DFT-PBEsol predicts that PbIrF6 (R-3) has a bulk modulus of 12 GPa.
HSE06+D3(BJ) predicts that InGaAl4Te6 (Cm) has a bulk modulus of 28 GPa.
hybrid DFT (HSE06) gives AgMg3Zn2 (Amm2) a bulk modulus of 53 GPa.
DFT-PBEsol predicts that orthorhombic Ca2HgSSe2 (Cmc21, No. 36) has a bulk modulus of 43 GPa.
DFT-PBEsol predicts that La2PtRhP2 (P-6m2) has a bulk modulus of 127 GPa.
SevenNet-l3i5 (machine-learned potential) predicts that tetragonal Hf4HgPd (P4/mmm, No. 123) has a bulk modulus of 123 GPa.
DFT-PBEsol gives GaAlPSb (Pmc21) a bulk modulus of 66 GPa.
Stillinger-Weber (force field) predicts that rhombohedral Cd3HgS7Zn3 (R3m, No. 160) has a bulk modulus of 78 GPa.
DFT-PBEsol gives tetragonal Cu3Mo3Pt2 (P-4m2, No. 115) a bulk modulus of 243 GPa.
DFT-PBEsol predicts that Hf3TiBi2P2 (P3m1) has a bulk modulus of 120 GPa.
Stillinger-Weber (force field) predicts that rhombohedral Cd3HgSeTe3 (R3m, No. 160) has a bulk modulus of 45 GPa.
DFT-PBEsol predicts that Be2PbSiP4 (I-4) has a bulk modulus of 82 GPa.
hybrid DFT (HSE06) gives cubic AgNbNi4 (F-43m, No. 216) a bulk modulus of 209 GPa.
PET-OMAD-S (machine-learned potential) predicts that Mg3MoP4 (Pmn21) has a bulk modulus of 58 GPa.
DFT-PBEsol gives hexagonal Al2LaPd4Y (P-6m2, No. 187) a bulk modulus of 104 GPa.
PET-OMat-S (machine-learned potential) gives SrGaAlSe4 (P4/nbm) a bulk modulus of 26 GPa.
hybrid DFT (HSE06) predicts that tetragonal Ba5In (P4/mmm, No. 123) has a bulk modulus of 10 GPa.
PET-OMat-S (machine-learned potential) gives monoclinic Ag3Ca2Ga (Cm, No. 8) a bulk modulus of 48 GPa.
DFT-PBEsol predicts that cubic Fe3V (Pm-3m, No. 221) (remark: doubtful) has a bulk modulus of 246 GPa.
DFT-PBEsol predicts that hexagonal Ga3LaZn2 (P6/mmm, No. 191) has a bulk modulus of 77 GPa.
DFT-PBEsol predicts that InAlGa2Sb3As (Pm) has a bulk modulus of 51 GPa.
vdW-DF-cx gives Ni3InSn2 (P6/mmm) a bulk modulus of 118 GPa.
DFT-PBEsol predicts that tetragonal Ge2MoNi2Pd (P4mm, No. 99) has a bulk modulus of 203 GPa.
PET-OMAD-S (machine-learned potential) gives orthorhombic Cd2Hg2MgSe5 (Imm2, No. 44) a bulk modulus of 49 GPa.